| crystal | system | theory | remark | energetically favored charge state across the whole bandgap of monolayer (ML) WS$_2$ [e] |
|---|---|---|---|---|
| an O dangling bond (backed by two Hf) with Cl in place of the O near the interface of amorphous HfO2 on monolayer WS2 | 1.2 Å into the amorphous HfO2 from interface 1 | HSE06+D3(BJ) | one site in one model; shallow levels aren't counted | 0.00 |